Calculated properties

BaPd4B (space group Pnma, #62), H in an interstitial position | r²SCAN | binding energy of one added H atom: 0.12 eV | volume that one added H atom takes up: 5.0 Å³ | change of the cell's net moment with one H atom added: 0.00 μB
Li6MgGa2 (space group P-3m1, #164) | r²SCAN+rVV10 | density: 2.34 g/cm³ | energy above competing phases: 28 meV/atom | cohesive energy: 2.15 eV/atom | states at Fermi level: 0.31 per eV per atom
CsErMgTe3 (space group Cmcm, #63) | r²SCAN | bulk modulus: 20 GPa
Au2InGa2 (space group P63/mmc, #194), neutral Ga vacancy, Ga-rich limit | r²SCAN | formation energy: 0.97 eV
Ti3Mn2Rh (space group P4/mmm, #123) | r²SCAN | shear modulus: 68 GPa | Young's modulus: 178 GPa
TaW7 (space group P4/mmm, #123) | r²SCAN | shear modulus: 147 GPa | Young's modulus: 381 GPa
Ca4ZrN4 (space group P-1, #2) | r²SCAN | electronic permittivity by r2SCAN: 5.53
Hg2ZnTe3 (space group Cc, #9), (010) slab | HSE06, as a correction to r²SCAN+rVV10 (remark: about 0.3 eV less on a face of like energy) | ionisation energy by HSE06 at the most stable face: 5.28 eV | electron affinity by HSE06: 4.50 eV
Li3N (space group P6/mmm) | r²SCAN | formation energy: -0.45 eV per atom; vs observed: formation enthalpy = -164.6 kJ/mol (298 K)
Ta3Nb2Ge4 (space group P21/c, #14), neutral Ta vacancy, Ta-rich limit | r²SCAN | formation energy: 0.51 eV
Sr2CdWO6 (space group P21/c, #14) | r²SCAN+U | calculated least direct gap: 3.83 eV
CaCu4P3 (space group P4/mmm) | r²SCAN | shear modulus: 54 GPa | Young's modulus: 140 GPa
Ti3Ni2 (space group Pmmm) | r²SCAN | density: 6.15 g/cm³ | energy above competing phases: 52 meV/atom | cohesive energy: 4.95 eV/atom | states at Fermi level: 0.97 per eV per atom
TiNbAs (space group Pnma) | r²SCAN | formation energy: -0.81 eV per atom
BaV3O8 (space group P21/m, #11), (001) slab | r²SCAN+U+rVV10 | surface energy: 0.68 J/m²
HgC4N2H14Cl4 (space group P21/c, #14) | HSE | calculated least direct gap: 3.48 eV | calculated band gap with spin-orbit coupling: 3.37 eV